- Pb₂Sn₂N₃F₃ in Pmmm: SevenNet-l3i5 (machine-learned potential) lowest zone-center optical phonon frequency (negative if imaginary) -246.1 cm⁻¹
- WSTe, 2D sheet: PET-MAD-S 1.6+D3(BJ) (machine-learned potential) lowest zone-center optical phonon frequency (negative if imaginary) 150.4 cm⁻¹
- TiSTe, 2D sheet, +1% biaxial strain in its plane: SevenNet-l3i5 (machine-learned potential) lowest zone-center optical phonon frequency (negative if imaginary) 91.38 cm⁻¹
- Y2NBr3 in Ibam: SevenNet-l3i5 (machine-learned potential) lowest zone-center optical phonon frequency (negative if imaginary) -44.35 cm⁻¹
- B2 NiGa in Pm3̄m, -1% biaxial strain in the (110) plane: GGA-PBEsol lowest zone-center optical phonon frequency (negative if imaginary) 208.3 cm⁻¹
- LiO₄I in I4₁/a: GGA-PBEsol (remark: doubtful) lowest zone-center optical phonon frequency (negative if imaginary) 13.42 cm⁻¹
- MnCoTi₂O₆ in R3: MACE-MPA-0 (machine-learned potential) (remark: not the ground state) lowest zone-center optical phonon frequency (negative if imaginary) 128.9 cm⁻¹
- LaScSb₂O₆ in R3m: SevenNet-0+D3(BJ) (machine-learned potential) lowest zone-center optical phonon frequency (negative if imaginary) -64.11 cm⁻¹
- scandia in R3̄c, -3% uniaxial strain along [1-100]: rigid-ion Morse (force field) lowest zone-center optical phonon frequency (negative if imaginary) 260.8 cm⁻¹
- PdNiSn₈ in C222: MACE-MPA-0 (machine-learned potential) lowest zone-center optical phonon frequency (negative if imaginary) 41.35 cm⁻¹
- Si₂GeN₄ in P1, +0.5% uniaxial strain along [010]: GGA-PBEsol lowest zone-center optical phonon frequency (negative if imaginary) 143.6 cm⁻¹, direction-averaged optical dielectric constant 4.603, n_∞ (orientational average) 2.146
- CoNiSi₄ in P4/mmm, -1.5% biaxial strain in the (001) plane: GGA-PBEsol lowest zone-center optical phonon frequency (negative if imaginary) 195.2 cm⁻¹
- marcasite-type FeSe2 in Pnnm: GGA-PBEsol lowest zone-center optical phonon frequency (negative if imaginary) 149.4 cm⁻¹
- BaAg₂S₂ in P3̄m1: GGA-PBEsol lowest zone-center optical phonon frequency (negative if imaginary) 54.26 cm⁻¹
- marcasite-type ruthenium ditelluride in Pnnm, +3.6% uniaxial strain along [100]: PET-MAD-S 1.6 (machine-learned potential) lowest zone-center optical phonon frequency (negative if imaginary) 102.0 cm⁻¹
- lithium indium oxide in Cmmm: SevenNet-l3i5 (machine-learned potential) lowest zone-center optical phonon frequency (negative if imaginary) 56.28 cm⁻¹